First-principles data

Compound & Case & Functional & Remark & Shortest bond length Ga-O [Å] & Longest bond length Ga-O [Å] & Bond length Ga-C (to the adsorbate) [Å] \\
\hline
bare non-crystalline InGaZnO$_4$ & surface Ga atom (bonded to 3 O, and to C of the adsorbate; 1.8 Å below the adsorbate-free surface's top heavy atom) beside intact adsorbed C2H4, 0.86 nm⁻² coverage & r2SCAN+rVV10 & one small patch, and a learned potential made the glass; a bond of the surface opens & 1.86 & 1.92 & 1.95 \\